Q: What does ωB97M-V//ωB97X-D3(BJ) give for gaseous WO2 (name: tungsten dioxide) (remark: spin-contaminated)?
A: The W 6s share of the orbital emptied by vertical ionization is 48 %, the W 5d share of the orbital emptied by vertical ionization is 41 %, the O 2p share of the orbital emptied by vertical ionization is 5 %, the share of the orbital emptied by vertical ionization that lies outside the free atoms' occupied shells is 6 % and the root-mean-square radius of the orbital emptied by vertical ionization is 1.5 Å.

Task: estimate the ωB97M-V//ωB97X-D3(BJ) result for gaseous WF2 (name: tungsten difluoride) (remark: a ground state's spin is unsure).
Answer: W 6s share of the orbital emptied by vertical ionization 68 %, W 5d share of the orbital emptied by vertical ionization 31 % and root-mean-square radius of the orbital emptied by vertical ionization 1.6 Å